orthorhombic NbTi3O8 [Cmmm, no. 65], N_O (site 2 of 3), 6.25% N doping by GFN1-xTB (tight binding) → DOS within ~0.4 eV of EF 0.513 states/eV per atom
rhombohedral CuGaTe2 [R3m, no. 160], P_Te (next to 1 Cu and 3 Ga), 12.5% P doping by r2SCAN (remark: doubtful: the average over energy may be far from the value at the Fermi level itself, and can even change the other way) → DOS within ~0.4 eV of EF 0.175 states/eV per atom
tetragonal Sr2HfRuO6 [I4/m, no. 87], N_O (6-fold site), 16.7% N doping by PW91 → DOS within ~0.4 eV of EF 0.323 states/eV per atom, degree of spin polarisation around EF 13.42 %, net magnetic moment of the simulation cell (spin only) 2.224 Bohr magnetons, largest on-site spin moment 1.226 Bohr magnetons
trigonal In3AsSb2 [P-3m1, no. 164], H_i^0, 24-atom host supercell by r2SCAN+rVV10 → DOS within ~0.4 eV of EF 0.398 states/eV per atom
NbWSe4 [Pmmn], neutral Li interstitial, 24-atom cell by r2SCAN+rVV10 (remark: doubtful) → DOS within ~0.4 eV of EF 0.357 states/eV per atom
monoclinic MnFe2Pd3Ni6 [Pm, no. 6], Va_Ni^0 (next to 2 Fe, 2 Mn, 4 Ni and 4 Pd), 24-atom host supercell by PBEsol → DOS within ~0.4 eV of EF 0.791 states/eV per atom, degree of spin polarisation around EF -39.80 %, net magnetic moment of the simulation cell (spin only) 28.04 Bohr magnetons, largest on-site spin moment 3.505 Bohr magnetons
monoclinic Mo2SeTe3 [Pm, no. 6] by r2SCAN+rVV10 → DOS within ~0.4 eV of EF 0.322 states/eV per atom
tetragonal AgCoAl [I4mm, no. 107], Va_Al^0, 27-atom host supercell by PBEsol → DOS within ~0.4 eV of EF 0.705 states/eV per atom, degree of spin polarisation around EF -19.90 %, largest on-site spin moment 1.111 Bohr magnetons